{"formula": "amorphous 2:1:3 indium-gallium-zinc oxide", "case": "O atom (neighbours Zn at 1.90 Å (which has 4 O), Ga at 1.92 Å (4 O), Zn at 1.96 Å (4 O), In at 2.27 Å (6 O); 2.8 Å from the defect) at an O vacancy (charge +2; the missing O was bonded to 2 In and 1 Zn; nearest metals Zn at 2.4 Å, Zn at 2.6 Å, In at 2.7 Å, In at 3.0 Å and In at 3.1 Å), convolved with a 1 eV broadening function, energies calibrated on the observed peak of ZnO", "xc": "r2SCAN with half a core hole", "remark": "such values missed their lab check; a learned potential made the glass", "leading-edge position of the O K-edge XAS at σ_abs = 0.25 Mb [eV]": 532.02, "center of gravity of the O K-edge absorption from 528 to 548 eV [eV]": 539.02, "O K-edge XAS peak position (1st of 4 peaks) [eV]": 535.1, "hν at the 2nd of 4 O K-edge absorption maxima [eV]": 537.2, "energy of the 3rd of 4 peaks in the O K-edge XAS spectrum [eV]": 539.3, "location of the 4th of 4 maxima in the O K-edge absorption cross-section [eV]": 545.3}
{"formula": "amorphous 4:2:3 indium-gallium-zinc oxide", "case": "O atom (neighbours Ga at 2.04 Å (which has 5 O), Zn at 2.06 Å (4 O), In at 2.11 Å (4 O), In at 2.26 Å (6 O); 2.77 Å from the defect) at an O vacancy (charge +2; the missing O was bonded to 1 In, 1 Ga and 1 Zn; nearest metals In at 2.3 Å, Zn at 2.7 Å, Zn at 2.7 Å, Ga at 3.2 Å and Ga at 3.4 Å), convolved with a 1 eV broadening function, energies calibrated on the observed peak of ZnO", "xc": "LAK with a full core hole on r2SCAN geometries", "remark": "such values missed their lab check; a learned potential made the glass; includes a lasting rearrangement of the glass", "leading-edge position of the O K-edge XAS at σ_abs = 0.25 Mb [eV]": 530.42, "center of gravity of the O K-edge absorption from 528 to 548 eV [eV]": 538.58, "O K-edge XAS peak position (1st of 4 peaks) [eV]": 530.7, "hν at the 2nd of 4 O K-edge absorption maxima [eV]": 534.4, "energy of the 3rd of 4 peaks in the O K-edge XAS spectrum [eV]": 541.2, "location of the 4th of 4 maxima in the O K-edge absorption cross-section [eV]": 544.0}
{"formula": "amorphous 1:1:4 indium-gallium-zinc oxide", "case": "O atom (neighbours Ga at 1.91 Å (which has 4 O), Ga at 1.98 Å (4 O), Zn at 2.03 Å (4 O), In at 2.29 Å (5 O); 3.05 Å from the defect) at an O vacancy (charge +2; the missing O was bonded to 2 In and 2 Zn; nearest metals Zn at 2.2 Å, Zn at 2.2 Å, Ga at 2.7 Å, In at 2.8 Å and In at 2.9 Å), convolved with a 1 eV broadening function, energies calibrated on the observed peak of ZnO", "xc": "r2SCAN with half a core hole", "remark": "such values missed their lab check; a learned potential made the glass", "leading-edge position of the O K-edge XAS at σ_abs = 0.25 Mb [eV]": 532.32, "center of gravity of the O K-edge absorption from 528 to 548 eV [eV]": 538.94, "O K-edge XAS peak position (1st of 3 peaks) [eV]": 535.8, "hν at the 2nd of 3 O K-edge absorption maxima [eV]": 539.0, "energy of the 3rd of 3 peaks in the O K-edge XAS spectrum [eV]": 540.8}
{"formula": "amorphous gallium zinc oxide with an atomic Ga:Zn ratio of 1:5", "case": "O atom (of a hydroxyl; neighbours Zn at 1.95 Å (which has 4 O), Zn at 2.00 Å (4 O); H at 0.983 Å; 0.98 Å from the defect) at interstitial H (charge +1; as a hydroxyl; nearest metals Zn at 2.4 Å, Zn at 2.6 Å, Zn at 3.1 Å, Ga at 3.1 Å and Zn at 3.1 Å), convolved with a 1 eV broadening function, energies calibrated on the observed peak of ZnO", "xc": "r2SCAN with a full core hole", "remark": "such values missed their lab check; a learned potential made the glass", "leading-edge position of the O K-edge XAS at σ_abs = 0.25 Mb [eV]": 533.29, "center of gravity of the O K-edge absorption from 528 to 548 eV [eV]": 539.26, "O K-edge XAS peak position (1st of 2 peaks) [eV]": 535.7, "hν at the 2nd of 2 O K-edge absorption maxima [eV]": 538.3}
{"formula": "amorphous indium zinc oxide with an atomic In:Zn ratio of 1:2", "case": "O atom (neighbours Zn at 1.95 Å (which has 4 O), Zn at 2.00 Å (4 O), In at 2.10 Å (5 O), Zn at 2.45 Å (3 O); 3.34 Å from the defect) at an O vacancy (charge 0; the missing O was bonded to 1 In and 2 Zn; nearest metals Zn at 1.6 Å, Zn at 1.6 Å, In at 1.9 Å, Zn at 3.3 Å and Zn at 3.4 Å), convolved with a 1 eV broadening function, energies calibrated on the observed peak of ZnO", "xc": "LAK with a full core hole on r2SCAN geometries", "remark": "such values missed their lab check; a learned potential made the glass", "leading-edge position of the O K-edge XAS at σ_abs = 0.25 Mb [eV]": 531.53, "center of gravity of the O K-edge absorption from 528 to 548 eV [eV]": 538.11, "O K-edge XAS peak position (1st of 2 peaks) [eV]": 534.5, "hν at the 2nd of 2 O K-edge absorption maxima [eV]": 536.1}
{"formula": "amorphous indium gallium oxide with an atomic In:Ga ratio of 1:2", "case": "O atom (neighbours Ga at 1.87 Å (which has 5 O), In at 2.10 Å (5 O), In at 2.17 Å (6 O), In at 2.47 Å (6 O)), melt-quench model no. 5, without defects, 1 eV smearing, energy calibration from the experimental ZnO peak position", "xc": "LAK with a full core hole on r2SCAN geometries", "remark": "such values missed their lab check; a learned potential made the glass", "leading-edge position of the O K-edge XAS at σ_abs = 0.25 Mb [eV]": 532.02, "center of gravity of the O K-edge absorption from 528 to 548 eV [eV]": 538.70, "O K-edge XAS peak position (1st of 3 peaks) [eV]": 533.5, "hν at the 2nd of 3 O K-edge absorption maxima [eV]": 539.3, "energy of the 3rd of 3 peaks in the O K-edge XAS spectrum [eV]": 543.4}
{"formula": "amorphous 1:4:1 indium-gallium-zinc oxide", "case": "O atom (of a hydroxyl; neighbours Ga at 1.87 Å (which has 4 O), Ga at 2.15 Å (5 O), In at 2.34 Å (6 O); H at 0.995 Å; 1.0 Å from the defect) at interstitial H (charge +1; as a hydroxyl; nearest metals Ga at 2.2 Å, Zn at 2.4 Å, Ga at 2.7 Å, In at 2.8 Å and In at 2.9 Å), convolved with a 1 eV broadening function, energies calibrated on the observed peak of ZnO", "xc": "LAK with a full core hole on r2SCAN geometries", "remark": "such values missed their lab check; a learned potential made the glass", "leading-edge position of the O K-edge XAS at σ_abs = 0.25 Mb [eV]": 534.21, "center of gravity of the O K-edge absorption from 528 to 548 eV [eV]": 539.76, "O K-edge XAS peak position (1st of 3 peaks) [eV]": 536.4, "hν at the 2nd of 3 O K-edge absorption maxima [eV]": 541.2, "energy of the 3rd of 3 peaks in the O K-edge XAS spectrum [eV]": 544.7}
{"formula": "amorphous indium gallium oxide with an atomic In:Ga ratio of 1:1", "case": "O atom (neighbours In at 2.15 Å (which has 5 O), In at 2.15 Å (6 O), In at 2.15 Å (5 O)), melt-quench model no. 6, without defects, 1 eV smearing, energy calibration from the experimental ZnO peak position", "xc": "r2SCAN with a full core hole", "remark": "such values missed their lab check; a learned potential made the glass", "leading-edge position of the O K-edge XAS at σ_abs = 0.25 Mb [eV]": 531.65, "center of gravity of the O K-edge absorption from 528 to 548 eV [eV]": 537.84, "O K-edge XAS peak position (1st of 3 peaks) [eV]": 533.3, "hν at the 2nd of 3 O K-edge absorption maxima [eV]": 536.3, "energy of the 3rd of 3 peaks in the O K-edge XAS spectrum [eV]": 538.3}
{"formula": "amorphous In-Ga-Zn oxide (In:Ga:Zn = 4:1:1)", "case": "O atom (neighbours In at 2.10 Å (which has 6 O), In at 2.13 Å (6 O), In at 2.18 Å (5 O), In at 2.39 Å (4 O); 3.07 Å from the defect) at an O vacancy (charge 0; the missing O was bonded to 4 In; nearest metals In at 1.9 Å, In at 2.2 Å, In at 2.3 Å, In at 2.7 Å and In at 3.9 Å), 1 eV broadening, energy scale calibrated to ZnO's measured peak", "xc": "r2SCAN with a full core hole", "remark": "such values missed their lab check; a learned potential made the glass", "leading-edge position of the O K-edge XAS at σ_abs = 0.25 Mb [eV]": 530.82, "center of gravity of the O K-edge absorption from 528 to 548 eV [eV]": 538.03, "O K-edge XAS peak position (1st of 2 peaks) [eV]": 532.9, "hν at the 2nd of 2 O K-edge absorption maxima [eV]": 538.5}
{"formula": "InGaZnO4 in a low-density amorphous state at 5.24 g/cm³", "case": "O atom (neighbours Ga at 1.88 Å (which has 4 O), Zn at 2.01 Å (4 O), Zn at 2.02 Å (4 O), Zn at 2.14 Å (4 O)), melt-quench model no. 8, without defects, 1 eV smearing, energy calibration from the experimental ZnO peak position", "xc": "r2SCAN with half a core hole", "remark": "such values missed their lab check; a learned potential made the glass", "leading-edge position of the O K-edge XAS at σ_abs = 0.25 Mb [eV]": 532.60, "center of gravity of the O K-edge absorption from 528 to 548 eV [eV]": 538.83, "O K-edge XAS peak position (1st of 2 peaks) [eV]": 536.2, "hν at the 2nd of 2 O K-edge absorption maxima [eV]": 544.8}
{"formula": "amorphous In-Ga-Zn oxide (In:Ga:Zn = 1:3:2)", "case": "O atom (neighbours Ga at 1.85 Å (which has 4 O), Ga at 1.87 Å (4 O), In at 2.13 Å (5 O)), defect-free, quenched sample 7, 1 eV broadening, energy scale calibrated to ZnO's measured peak", "xc": "LAK with a full core hole on r2SCAN geometries", "remark": "such values missed their lab check; a learned potential made the glass", "leading-edge position of the O K-edge XAS at σ_abs = 0.25 Mb [eV]": 532.49, "center of gravity of the O K-edge absorption from 528 to 548 eV [eV]": 538.72, "O K-edge XAS peak position (1st of 5 peaks) [eV]": 534.0, "hν at the 2nd of 5 O K-edge absorption maxima [eV]": 535.5, "energy of the 3rd of 5 peaks in the O K-edge XAS spectrum [eV]": 537.7, "location of the 4th of 5 maxima in the O K-edge absorption cross-section [eV]": 540.5}
{"formula": "amorphous 3:2:1 indium-gallium-zinc oxide", "case": "O atom (neighbours Ga at 1.88 Å (which has 6 O), Ga at 1.92 Å (5 O), Zn at 1.94 Å (4 O), Zn at 2.37 Å (5 O)), melt-quench model no. 6, without defects, 1 eV smearing, energy calibration from the experimental ZnO peak position", "xc": "r2SCAN with a full core hole", "remark": "such values missed their lab check; a learned potential made the glass", "leading-edge position of the O K-edge XAS at σ_abs = 0.25 Mb [eV]": 532.58, "center of gravity of the O K-edge absorption from 528 to 548 eV [eV]": 538.90, "O K-edge XAS peak position (1st of 3 peaks) [eV]": 534.9, "hν at the 2nd of 3 O K-edge absorption maxima [eV]": 537.5, "energy of the 3rd of 3 peaks in the O K-edge XAS spectrum [eV]": 541.7}